## unpassivated, adsorbate-free Si(001) surface, 2×1, reaction C2H2(g) → C2H2* (addition to dangling bonds; one C atom bonds to each site) at neighbouring atoms of two dimers in one row (bare Si and bare Si), in-plane supercell area 2.36 nm²
rev-vdW-DF2//r²SCAN+rVV10 results
remark: r2SCAN+rVV10 missed its lab check on barriers; a barrierless path may exist; a higher saddle may lie on the way; a state with two lone dangling bonds may have a lower, spin-polarized form; other bonds change too; the saddle may be that of another motion
activation barrier from the start of the path: 0.64 eV
ΔE‡ measured from the infinitely separated reactants: -0.54 eV
reverse barrier: 1.98 eV

## hydroxylated α-cristobalite SiO2(101) (4.9 OH/nm², single silanols), etch step (*O)2SiF2 + H2O(g) + H2O(g) → (*O)SiF2(OH) + *OH + H2O(g) (H2O breaking the Si-O back bond, with a second H2O as the proton's relay; once the site has reacted with 1 HF), A_cell = 1.63 nm²
r²SCAN+rVV10 results
remark: this method missed its lab check on barriers; a higher saddle may lie on the way; the saddle covers only a later part of the step; the saddle covers only part of the step
intrinsic activation barrier (referenced to the adsorbed reactants): 0.86 eV
transition-state energy minus the sum of the isolated reactant energies: -0.59 eV
energy barrier for the back reaction from the adsorbed product complex: 0.29 eV
overall energy barrier (largest increase from any state to a subsequent one, including desorption): 1.19 eV